{"compound": "tetragonal Mn4IrPt3", "space_group": "#139", "method": "DFT-PBE", "mass per unit volume [g/cm³]": 14.45, "signed distance to the hull of all other phases (positive above) [meV/atom]": 26, "cohesive energy [eV per atom]": 5.35, "electronic DOS g(E_F) [per eV per atom]": 0.46}
{"compound": "monoclinic cesium hexabromoniobate(V)", "space_group": "#15", "method": "r2SCAN+rVV10", "bulk elastic modulus [GPa]": 15}
{"compound": "CsAlMo2O8", "space_group": "P-3m1", "method": "G₀W₀@r2SCAN, before the exciton", "calculated E_g (G0W0, no excitonic correction) [eV]": 6.85}
{"compound": "orthorhombic La2GeAs", "space_group": "#63", "method": "r2SCAN+rVV10", "formation enthalpy [eV per atom]": -1.38}